Calculated properties

crystal; symmetry; functional; result
N1 Ti2; P6_3/mmc; DFT-PBEsol; ρ_0 × λ (∥ c) 12.39 10⁻¹⁶ Ω m²
Al3 As4 In3 P2; P3m1; PBEsol+D3(BJ)+SOC; theoretical direct band gap 0.381 eV
SrLa2CSn; P4/mmm; PET-OMAD-S (machine-learned potential); cell volume per atom 28 Å^3/atom
MnCr2CuN; P4/mmm; DFT-r2SCAN; theoretical bandgap energy 0.0 eV